cubic zinc selenide by r2SCAN => electron effective mass 0.13 mₑ; vs measured: electron mass 0.17 m_e (zincblende, 300 K, density-of-states)